Formula	Symmetry	Case	Functional	Remark	Result
Na$_{3}$Ag$_{3}$W$_{2}$O$_{6}$F$_{6}$	R$\bar{3}$	Nb incorporated on the W sublattice, assuming phase equilibrium with the bulk decomposition products	r²SCAN with HSE06 band edges	further charges may be stable	formation energy with Fermi level at valence band top (charge 0) 1.22 eV; formation energy with Fermi level at valence band top (charge -1) 2.50 eV
ZnGa$_{3}$ON$_{3}$	P1	antisite O on the N sublattice, 1a position, fractional coordinates 0.15, 0.33, 0.44, equilibrated with the crystal's decomposition phases	r²SCAN with HSE06 band edges	-	formation energy with Fermi level in mid gap -0.48 eV